Simulation summary

α-cobalt metavanadate in C2/m / Boltzmann equation in the hybrid HSE06 / avg. phonon linewidth/frequency (300 K, BTE, HSE06) 14.33 %
Cu2ZnMnTe4 in I-42m, (100) surface plane / r2SCAN / E_surf 0.31 J/m2
ordered Sr0.8Ca0.2O in I4/m / r2SCAN / G 63 GPa / elastic modulus 155 GPa
HgRuO4 in P2/c, temperature: 300, mass of: Hg, mass: 65.4 / Boltzmann equation in r2SCAN+rVV10, with Hg's mass set to 65.4 (remark: without scattering by electrons or spins) / r2SCAN Boltzmann-transport lattice thermal conductivity κ_lat at room temperature, averaged over x, y and z, with the mass of one element artificially changed 4.52 W/(m K) / largest principal value of the r2SCAN BTE lattice thermal conductivity tensor at room temperature with the mass of one element artificially altered 8.54 W/(m K) / lattice thermal conductivity along the least conductive direction at room temperature (BTE, r2SCAN, one element's atomic mass modified) 1.82 W/(m K) / ratio of maximum to minimum directional lattice thermal conductivity at room temperature from the Boltzmann transport equation with r2SCAN and an altered atomic mass for one element 4.68 / mean phonon thermal conductivity of the isotopically pure crystal at room temperature from the Boltzmann transport equation in r2SCAN, with the mass of one element altered 4.54 W/(m K) / lattice thermal conductivity along the a axis at room temperature from the Boltzmann transport equation in r2SCAN with the atomic mass of one element changed 3.96 W/(m K)